Computed values

With r²SCAN+rVV10, we obtain for C$_{12}$H$_{9}$I$_{2}$N$_{3}$Pb (space group Cc, no. 9) a 6s-projected electron count per Pb site in the occupied bands of 1.9, an occupied Pb 6s band center relative to the valence band maximum of -6.81 eV, a 6p-projected electron count per Pb site in the occupied bands of 1.4, an occupied Pb 6p band center relative to the valence band maximum of -3.21 eV, a 2p-projected electron count per C site in the occupied bands of 2.6 and an occupied C 2p band center relative to the valence band maximum of -5.76 eV.